Computed values

amorphous InGaZnO4 of low density (4.75 g/cm³), 24 Zn atoms, defect-free, quenched sample 8 | HSE06 on r2SCAN geometries (remark: such values missed their lab check; a learned potential made the glass) | mean size of the quadrupole coupling C_Q of ⁶⁷Zn (over all): 33.1 MHz | mean size of the quadrupole coupling C_Q of ⁶⁷Zn (over the 5 bonded to 3 O): 51.5 MHz | mean size of the quadrupole coupling C_Q of ⁶⁷Zn (over the 17 bonded to 4 O): 28.3 MHz
polar Pca2₁ phase of HfO$_{2}$ with 6.25 cat.% Ti, +3% biaxially strained (111) film, disorder represented by a single Hf$_{30}$Ti$_{2}$O$_{64}$ SQS, concerted polarization flip, polar and spacer layers exchanging roles | HSE06 on r2SCAN+rVV10 geometries | calculated band gap (at the transition state): 5.10 eV